Simulation summary

## bare Rh(111) surface, ordered monolayer of the phosphonic acid C11H25O4P (R-PO(OH)2 → RPO3H* + ½ H2, R = 11-hydroxyundecyl)
optB88-vdW on rev-vdW-DF2 geometries results
remark: this kind of calculation missed its lab check
molecular areal density of lowest energy per molecule (candidates 3.22, 4.02 and 4.6): 4.02 molecules/nm²

## adsorbate-free TiN(100), ordered monolayer of the carboxylic acid C13H23F3O2 (R-COOH → RCOO* + ½ H2, R = 12,12,12-trifluorododecyl)
BEEF-vdW on rev-vdW-DF2 geometries results
remark: this kind of calculation missed its lab check
molecular areal density of lowest energy per molecule (candidates 3.2, 3.74 and 4.48): 4.48 molecules/nm²

## adsorbate-free RuAl(110), ordered monolayer of the carboxylic acid C12H25NO2 (R-COOH → RCOO* + ½ H2, R = 11-aminoundecyl)
r²SCAN+rVV10 on rev-vdW-DF2 geometries results
remark: this kind of calculation missed its lab check; r2SCAN+rVV10's magnetism here may be an artefact
molecular areal density of lowest energy per molecule (candidates 3.19, 3.99 and 5.32): 5.32 molecules/nm²

## hydroxylated wurtzite ZnO(0001), with 5.6 bridging OH per nm², ordered monolayer of the aminosilane C22H49NSi (O-H* + R-SiMe2(NMe2) → O-SiMe2R* + HNMe2, R = octadecyl)
rev-vdW-DF2 results
remark: this kind of calculation missed its lab check; the polar slab has an unscreened field
surface coverage giving the lowest energy per molecule, out of 2.22 and 2.77: 2.77 molecules/nm²

## anatase-type TiO2 with a clean exposed (101) plane, ordered monolayer of the phosphonic acid C12H24F3O3P (R-PO(OH)2 → RPO3H* + H*, R = 12,12,12-trifluorododecyl, H* on a surface anion)
optB88-vdW on rev-vdW-DF2 geometries results
remark: this kind of calculation missed its lab check; at one density or more, protons moved, so the layer isn't quite the equation's product
molecular areal density of lowest energy per molecule (candidates 2.58, 3.45 and 3.88): 2.58 molecules/nm²

## bare Re(0001) surface, ordered monolayer of the thiol C6H6S (R-SH → RS* + ½ H2, R = phenyl)
optB88-vdW on rev-vdW-DF2 geometries results
remark: this kind of calculation missed its lab check; at one density or more, a ring has leant over, and binds through its carbons
molecular areal density of lowest energy per molecule (candidates 3.81, 4.36 and 5.08): 3.81 molecules/nm²

## uncovered β-Ga2O3 (010) surface, ordered monolayer of the amine C18H39N (R-NH2 → RNH2*, R = octadecyl)
r²SCAN+rVV10 on rev-vdW-DF2 geometries results
remark: this kind of calculation missed its lab check; at one density or more, includes a rearrangement of the surface
molecular areal density of lowest energy per molecule (candidates 1.46, 2.91 and 4.37): 1.46 molecules/nm²

## adsorbate-free AlN(10-10), ordered monolayer of the sulfonic acid C10H5F17O3S (R-SO3H → RSO3* + H*, R = 1H,1H,2H,2H-perfluorodecyl, H* on a surface anion)
optB88-vdW on rev-vdW-DF2 geometries results
remark: this kind of calculation missed its lab check
molecular areal density of lowest energy per molecule (candidates 2.16, 2.59 and 3.24): 3.24 molecules/nm²

## uncovered (0001) surface of the hexagonal phase of La2O3, ordered monolayer of the amine C10H6F17N (R-NH2 → RNH2*, R = 1H,1H,2H,2H-perfluorodecyl)
BEEF-vdW on rev-vdW-DF2 geometries results
remark: this kind of calculation missed its lab check
molecular areal density of lowest energy per molecule (candidates 2.49, 2.99 and 3.74): 2.99 molecules/nm²

## clean (001) surface of monoclinic HfO2, ordered monolayer of the carboxylic acid C13H10O2 (R-COOH → RCOO* + H*, R = biphenyl-4-yl, H* on a surface anion)
rev-vdW-DF2 results
remark: this kind of calculation missed its lab check; at one density or more, includes a rearrangement of the surface
surface coverage giving the lowest energy per molecule, out of 2.53 and 3.79: 2.53 molecules/nm²